Simulation summary

oxygen on Ni(111) by HSE06 (VASP) -> E_ads(O) at 1/4 ML -2.07 eV, work function at 1/4 ML relative to the clean surface 1.63 eV
adsorbed oxygen on a single-layer Tc skin on Ir(111) (slab strained by +4%) by HSE06 (our DFT code, free layers: 2, layers: 4) -> E_ads(O) at 1/4 ML -4.21 eV, oxygen adsorption energy for the coverage step from 1/4 to 1/2 ML -3.60 eV, work function at 1/4 ML relative to the clean surface 0.05 eV
adsorbed oxygen on a single-layer Rh skin on Os(0001) (slab strained by -2.3%) by BEEF-vdW (VASP, free layers: 2, k points: 12, layers: 4, spin orbit: False) -> E_ads(O) at 1/4 ML -1.72 eV, perpendicular O vibrational frequency at 1/4 ML 470 1/cm
O on Pd(111) under +1.5% strain by RPA (VASP) -> E_ads(O) at 1/4 ML -1.36 eV, oxygen adsorption energy for the coverage step from 1/4 to 1/2 ML -0.82 eV
O* on the Pd monolayer of Pd/Cu/Pt(111) with -1% applied strain by the mean of r2SCAN and BEEF-vdW -> E_ads(O) at 1/4 ML -0.86 eV, oxygen adsorption energy for the coverage step from 1/4 to 1/2 ML -0.39 eV, energy cost of switching the first and second atomic layers with O on the surface -0.15 eV atom⁻¹
oxygen on a monolayer of Mo on Au(111) by BEEF-vdW (VASP) -> E_ads(O) at 1/4 ML -4.70 eV, oxygen adsorption energy for the coverage step from 1/4 to 1/2 ML -4.41 eV
O on Fe(110) under +3% strain by RPA (VASP) -> E_ads(O) at 1/4 ML -3.00 eV
O on Pt(111) under +1.3% strain by the mean of r2SCAN and BEEF-vdW -> E_ads(O) at 1/4 ML -1.19 eV, work function at 1/4 ML relative to the clean surface 0.15 eV, energy cost of switching the first and second atomic layers with O on the surface 0.00 eV atom⁻¹
atomic oxygen on a Re monolayer on Os/Re(0001) at a strain of +1% by the mean of r2SCAN and BEEF-vdW -> E_ads(O) at 1/4 ML -3.62 eV, energy cost of switching the first and second atomic layers with O on the surface 0.34 eV atom⁻¹
O/Pt(1 ML)/Pd(111) by the mean of r2SCAN and BEEF-vdW -> E_ads(O) at 1/4 ML -1.14 eV, oxygen adsorption energy for the coverage step from 1/4 to 1/2 ML -0.44 eV, incremental adsorption energy of O from 1/2 to 1 ML coverage 0.7 eV, work function at 1/4 ML relative to the clean surface 0.12 eV, perpendicular O vibrational frequency at 1/4 ML 463 1/cm, energy cost of switching the first and second atomic layers with O on the surface -0.11 eV atom⁻¹
oxygen on V(110) by r2SCAN (VASP, four layers) -> E_ads(O) at 1/4 ML -5.41 eV, work function at 1/4 ML relative to the clean surface -0.28 eV
O on Sc(0001) under +0.7% strain by the mean of r2SCAN and BEEF-vdW -> E_ads(O) at 1/4 ML -6.53 eV, oxygen adsorption energy for the coverage step from 1/4 to 1/2 ML -6.48 eV, incremental adsorption energy of O from 1/2 to 1 ML coverage -6.43 eV, work function at 1/4 ML relative to the clean surface 0.05 eV, perpendicular O vibrational frequency at 1/4 ML 282 1/cm, energy cost of switching the first and second atomic layers with O on the surface 0.00 eV atom⁻¹
oxygen on a monolayer of Pd on Au(111) by BEEF-vdW (VASP, free layers: 2, k points: 12, layers: 4) -> E_ads(O) at 1/4 ML -1.11 eV, oxygen adsorption energy for the coverage step from 1/4 to 1/2 ML -0.79 eV
O* on the Zn monolayer of Zn/Os/Re(0001) with +3% applied strain by the mean of r2SCAN and BEEF-vdW -> E_ads(O) at 1/4 ML -2.32 eV, oxygen adsorption energy for the coverage step from 1/4 to 1/2 ML -1.94 eV, incremental adsorption energy of O from 1/2 to 1 ML coverage -0.04 eV, work function at 1/4 ML relative to the clean surface 0.53 eV, perpendicular O vibrational frequency at 1/4 ML 353 1/cm, energy cost of switching the first and second atomic layers with O on the surface 0.87 eV atom⁻¹
adsorbed oxygen on a single-layer Ru skin on Ir(111) (slab strained by +7.5%) by BEEF-vdW (VASP, free layers: 3, k points: 12, layers: 6, spin orbit: False) -> E_ads(O) at 1/4 ML -3.13 eV, perpendicular O vibrational frequency at 1/4 ML 388 1/cm
oxygen adsorbed on Hf(0001) by BEEF-vdW (VASP, cutoff ev: 600, free layers: 2, k points: 12, layers: 4, spin orbit: False) -> E_ads(O) at 1/4 ML -5.99 eV, perpendicular O vibrational frequency at 1/4 ML 427 1/cm
O/Ni(1 ML)/Cu(111) by r2SCAN (VASP, free layers: 2, k points: 12, layers: 4) -> E_ads(O) at 1/4 ML -2.82 eV
oxygen on a monolayer of Pt on Ir on Ru(0001) at +3.5% strain by RPA (VASP, k points: 12) -> E_ads(O) at 1/4 ML -0.86 eV, oxygen adsorption energy for the coverage step from 1/4 to 1/2 ML -0.41 eV
oxygen on Nb(110) by the mean of r2SCAN and BEEF-vdW -> E_ads(O) at 1/4 ML -4.78 eV, oxygen adsorption energy for the coverage step from 1/4 to 1/2 ML -4.58 eV, incremental adsorption energy of O from 1/2 to 1 ML coverage -3.86 eV, work function at 1/4 ML relative to the clean surface -0.08 eV, perpendicular O vibrational frequency at 1/4 ML 465 1/cm, energy cost of switching the first and second atomic layers with O on the surface 0.00 eV atom⁻¹
oxygen on Re(0001) at +0.5% strain by HSE06 (VASP) -> E_ads(O) at 1/4 ML -3.74 eV, work function at 1/4 ML relative to the clean surface 0.14 eV
O* on the Ni monolayer of Ni/Pd/Pt(111) with -2.5% applied strain by the mean of r2SCAN and BEEF-vdW -> E_ads(O) at 1/4 ML -2.97 eV, perpendicular O vibrational frequency at 1/4 ML 393 1/cm, energy cost of switching the first and second atomic layers with O on the surface 0.57 eV atom⁻¹
atomic oxygen on a Ta monolayer on Ir/Ta(110) at a strain of -2% by r2SCAN (VASP, free layers: 3, k points: 12, layers: 6) -> E_ads(O) at 1/4 ML -5.28 eV, oxygen adsorption energy for the coverage step from 1/4 to 1/2 ML -5.22 eV, incremental adsorption energy of O from 1/2 to 1 ML coverage -4.08 eV
adsorbed oxygen on a single-layer Co skin on Cu(111) (slab strained by -0.4%) by r2SCAN (our DFT code, four layers) -> E_ads(O) at 1/4 ML -3.17 eV
adsorbed oxygen on a single-layer Pd skin on Ru(0001) (slab strained by +3%) by r2SCAN (VASP, four layers) -> E_ads(O) at 1/4 ML -0.98 eV